{"formula": "BaInSb", "sg": "Cm", "xc": "r2SCAN+rVV10", "electron mass (at 11° from the normal to the bc plane) [m_e]": 0.29, "electron mass (along b) [m_e]": 0.58, "electron mass (at 11° from c) [m_e]": 1.4}